Simulation summary

## tetragonal SrCa2YPd (P4/mmm), neutral Ca vacancy (site 2 of 2), 30-atom cell
DFT-r2SCAN results
N(E) within ~0.4 eV of E_F: 0.897 states/eV per atom

## hexagonal LuRhSn(10-10) slab (P-62m), 6.5 Å film
DFT-r2SCAN results
N(E) within ~0.2 eV of E_F: 0.728 states/eV per atom

## tetragonal Fe4Ir(1 1 0) slab (I4/m), 13.7 Å film
DFT-r2SCAN results
N(E) within ~0.2 eV of E_F: 0.598 states/eV per atom
spin polarization near the Fermi level: -30.49 %
max. atomic spin moment m_s: 3.195 μ_B

## tetragonal HfWO4(1 1 0) slab (I4_1md), 9.6 Å film
r2SCAN+rVV10 results
remark: doubtful: the gap is so narrow that the bands may be crossed or inverted
calculated bandgap energy: 0.09 eV

## monoclinic Co2Ni3Al2(1 0 0) slab (C2/m), 3.7 Å film
DFT-PBEsol results
N(E) within ~0.2 eV of E_F: 1.413 states/eV per atom
spin polarization near the Fermi level: -65.93 %
max. atomic spin moment m_s: 1.501 μ_B

## trigonal PtSSe (P-3m1)
rev-vdW-DF2 results
volume: 20.0 Å3/atom

## WMn2 (Fd-3m), neutral W-on-Mn antisite, 24-atom cell, W-rich
DFT-HSE06 results
remark: doubtful: it includes the strain energy of another functional's geometry
formation energy E_f: 0.69 eV

## orthorhombic SrAu2SiSe4(1 0 0) slab (I222), 16.4 Å film
WC results
EA: 3.94 eV